Calculated properties

Q: What does r2SCAN+SOC give for an orthorhombic intermetallic SrGa₂Al(001) slab in No. 62 (film 17.2 angstroms in thickness) (remark: doubtful: it includes the strain energy of another functional's geometry)?
A: The E_surf is 0.85 J m⁻².

Q: What does DFT (r2SCAN) give for the (110) surface of MgScZr2 in P4mm (4.5 Å film)?
A: The E_surf is 1.30 J m⁻².

Q: What does hybrid DFT (HSE06) give for an orthorhombic intermetallic Ta₃W₂Mo₃(100) slab in No. 71 (film 6.4 angstroms in thickness) (remark: doubtful: it includes the strain energy of another functional's geometry)?
A: The E_surf is 3.91 J m⁻².

Task: estimate the HSE12 result for a (010)-oriented surface of monoclinic silver zinc gallium telluride (AgZnGaTe₃) in No. 8 (film 8.7 angstroms in thickness) (remark: doubtful: it includes the strain energy of another functional's geometry).
Answer: E_surf 0.22 J m⁻²

Task: estimate the MACE-MPA-0+D3(BJ) (machine-learned potential) result for a monoclinic Bi₃AsSe₃(010) slab in No. 11 (film 6.3 angstroms in thickness).
Answer: E_surf 0.66 J m⁻²

Q: What does DFT (LDA) give for a tetragonal intermetallic PdCuZnAl(110) slab in No. 99 (film 12.9 angstroms in thickness) (remark: doubtful: it includes the strain energy of another functional's geometry)?
A: The E_surf is 1.70 J m⁻².

Q: What does r2SCAN+D3(BJ) give for a monoclinic Pd₂AsTe(100) slab in No. 14 (film 8.1 angstroms in thickness)?
A: The E_surf is 0.56 J m⁻².

Q: What does hybrid DFT (HSE06) give for a trigonal intermetallic Y₂Pt₄InGa(10-10) slab in No. 164 (film 7.7 angstroms in thickness) (remark: doubtful: it includes the strain energy of another functional's geometry)?
A: The E_surf is 1.71 J m⁻².

Task: estimate the hybrid DFT (HSE06) result for the (100) surface of LaCoN3 in P-1 (4.0 Å film).
Answer: E_surf 0.53 J m⁻²

Task: estimate the SevenNet-0 (machine-learned potential) result for a tetragonal intermetallic Ir₈Rh(100) slab in No. 139 (film 16.2 angstroms in thickness).
Answer: E_surf 2.89 J m⁻²

Task: estimate the hybrid DFT (HSE06) result for the (111) surface of Ti6In2N in Fm-3m (14.3 Å film) (remark: doubtful: it includes the strain energy of another functional's geometry).
Answer: E_surf 1.76 J m⁻²

Task: estimate the PET-OMat-S (machine-learned potential) result for a (010)-oriented surface of orthorhombic strontium yttrium telluride (SrY₂Te₄) in No. 63 (film 14.2 angstroms in thickness).
Answer: E_surf 0.81 J m⁻²

Q: What does DFT-PBEsol give for the (100) surface of VPd in Pnma (9.2 Å film)?
A: The E_surf is 2.20 J m⁻².

Task: estimate the DFT (LDA) result for a (001)-oriented surface of cubic zirconium aluminum oxide (Zr₃Al₂O) in No. 213 (film 3.7 angstroms in thickness) (remark: doubtful: it includes the strain energy of another functional's geometry).
Answer: E_surf 2.21 J m⁻²

Q: What does HISS give for the (0001) surface of La2Pd6P in R-3m (22.6 Å film) (remark: doubtful: it includes the strain energy of another functional's geometry)?
A: The E_surf is 0.94 J m⁻².

Q: What does hybrid DFT (HSE06) give for a (100)-oriented surface of tetragonal tungsten chromium boride (WCrB₂) in No. 109 (film 6.0 angstroms in thickness) (remark: doubtful: it includes the strain energy of another functional's geometry)?
A: The E_surf is 4.12 J m⁻².

Q: What does DFT (r2SCAN) give for the (100) surface of NbRu3 in I4/mmm (3.8 Å film)?
A: The E_surf is 2.81 J m⁻².

Q: What does HSEsol give for the (100) surface of CoCrAs2 in Pmn21 (6.9 Å film) (remark: doubtful: it includes the strain energy of another functional's geometry)?
A: The E_surf is 1.44 J m⁻².

Q: What does hybrid DFT (HSE06) give for an orthorhombic intermetallic Zn₃In(010) slab in No. 63 (film 12.6 angstroms in thickness) (remark: doubtful: it includes the strain energy of another functional's geometry)?
A: The E_surf is 0.39 J m⁻².

Task: estimate the DFT-PBEsol result for the (110) surface of CaY2Ru in P4/mmm (9.6 Å film).
Answer: E_surf 0.97 J m⁻²

Task: estimate the hybrid DFT (HSE06) result for the (001) surface of Mg5Rh6Cu in Immm (6.5 Å film) (remark: doubtful: it includes the strain energy of another functional's geometry).
Answer: E_surf 1.79 J m⁻²

Task: estimate the DFT-PBEsol result for a (11-20)-oriented surface of rhombohedral yttrium nickel selenide (Y₂Ni₂Se) in No. 166 (film 7.8 angstroms in thickness).
Answer: E_surf 1.41 J m⁻²

Task: estimate the DFT-PBEsol result for a trigonal ordered Zr₀.₇₅Ti₀.₂₅As(11-20) slab in No. 156 (film 5.6 angstroms in thickness).
Answer: E_surf 1.64 J m⁻²

Task: estimate the BEEF-vdW result for a tetragonal intermetallic CaCo₂Sn₂(101) slab in No. 139 (film 3.9 angstroms in thickness) (remark: doubtful: it includes the strain energy of another functional's geometry).
Answer: E_surf 0.91 J m⁻²